{"compound": "Sr₃Ga₂O₆ (101)", "space_group": "I4/mmm, no. 139", "system": "3.8-Å-thick slab", "method": "DFT-HSE06", "valence band maximum below the vacuum level [eV]": 6.1}
{"compound": "WZ AlAs (112̄0)", "system": "10.0-Å-thick slab", "method": "rSCAN", "valence band maximum below the vacuum level [eV]": 5.8, "observed": "AlAs (F-43m): ionisation energy 6 eV"}
{"compound": "Cu₂HgGeS₃Se (010)", "space_group": "Cm, no. 8", "system": "11.7-Å-thick slab", "method": "DFT-r2SCAN", "valence band maximum below the vacuum level [eV]": 5.7}
{"compound": "Na₂CdSiSe₄ (001)", "space_group": "I4̄2m, no. 121", "system": "9.9-Å-thick slab", "method": "DFT-r2SCAN", "valence band maximum below the vacuum level [eV]": 5.8}
{"compound": "Li₂AcBS₄ (100)", "space_group": "I4̄2m, no. 121", "system": "9.5-Å-thick slab", "method": "r2SCAN+D3(BJ)-ATM", "valence band maximum below the vacuum level [eV]": 6.2}
{"compound": "Sb6S4Te5", "system": "sheet", "method": "DFT-r2SCAN", "remark": "doubtful", "valence band maximum below the vacuum level [eV]": 5.3}
{"compound": "Mg2VI6", "space_group": "P-31m", "system": "sheet, 1 layer", "method": "HSE06+D3", "valence band maximum below the vacuum level [eV]": 6.5}
{"compound": "BaCa₂P₂ (101̄1)", "space_group": "P3̄m1, no. 164", "system": "7.2-Å-thick slab", "method": "DFT-r2SCAN", "valence band maximum below the vacuum level [eV]": 3.4}
{"compound": "ordered Hg₀.₇₅Zn₀.₂₅S", "system": "slab model of the (010) surface, thickness ≈ 8 Å, indices referred to the ordered cell, Te substituted for the outermost S", "method": "DFT (LDA)", "valence band maximum below the vacuum level [eV]": 5.0}
{"compound": "Ca₂AgAuAs₂ (112̄0)", "space_group": "P6̄m2, no. 187", "system": "4.4-Å-thick slab", "method": "DFT-r2SCAN", "valence band maximum below the vacuum level [eV]": 4.1}
{"compound": "K₂SnBr₄ (110)", "space_group": "C2/m, no. 12", "system": "8.1-Å-thick slab", "method": "r2SCAN+D3(BJ)-ATM", "valence band maximum below the vacuum level [eV]": 6.2}
{"compound": "MgGeN2", "space_group": "I-42d", "system": "(110) surface, 5.0 Å film", "method": "DFT-r2SCAN", "valence band maximum below the vacuum level [eV]": 5.3}
{"compound": "orthorhombic Cd₂SnO₄ (010)", "system": "9.9-Å-thick slab", "method": "vdW-DF-cx", "valence band maximum below the vacuum level [eV]": 5.9}
{"compound": "RbScO₂ (110)", "space_group": "I4̄2d, no. 122", "system": "8.4-Å-thick slab", "method": "DFT-HSE06", "valence band maximum below the vacuum level [eV]": 5.1}
{"compound": "CdTe (001)", "space_group": "P4₂/mnm, no. 136", "system": "11.5-Å-thick slab", "method": "vdW-DF-cx", "valence band maximum below the vacuum level [eV]": 5.2, "observed": "CdTe (F-43m): ionisation energy 5.78 eV"}
{"compound": "CaThI6", "space_group": "C2/m", "system": "sheet, 1 layer", "method": "HSE06+D3(BJ)", "valence band maximum below the vacuum level [eV]": 7.1}